* orthorhombic Mg4Ag11Be (Amm2): r²SCAN ΔH_f -0.07 eV per atom
* SrCa2GeS4 (P31): r²SCAN ΔH_f -1.90 eV per atom
* monoclinic Y2Si2O7 (C2): r2SCAN+rVV10 ΔH_f -3.48 eV per atom
* monoclinic Sb16HF47 (Cm), without spin polarization: optB86b-vdW ΔH_f -2.34 eV per atom
* FeWO4 (P-1): r2SCAN+U ΔH_f -2.04 eV per atom [observed: FeWO4 (P2/c): formation enthalpy = -274.1 kcal/mol, or -1.981 eV/atom (298 K)]
* monoclinic ScHf6TaGe16 (C2): PBEsol ΔH_f -0.53 eV per atom
* rhombohedral Nb7S12F (R3): r2SCAN+rVV10 ΔH_f -1.39 eV per atom
* (NO2)IrF6 (Cmmm): r2SCAN+rVV10 ΔH_f -1.27 eV per atom
* monoclinic Cu4NiPt4IrTe11I4 (C2/m): r2SCAN+rVV10 ΔH_f -0.26 eV per atom
* tetragonal Zn2TeS (I-42d): r2SCAN+rVV10 ΔH_f -0.72 eV per atom
* monoclinic SrHf20S12 (P2/m): r²SCAN ΔH_f -1.26 eV per atom
* rhombohedral Li2BiNbO6 (R3): r2SCANh ΔH_f -2.04 eV per atom